Hf3 Zn2 Zr5 in No. 38 by DFT-PBEsol → DOS near E$_F$ (about ±0.2 eV) 1.087 states/eV per atom
Au1 Cu1 O2 Sb2 Se2 in No. 115 by revTPSS → DOS near E$_F$ (about ±0.2 eV) 0.060 states/eV per atom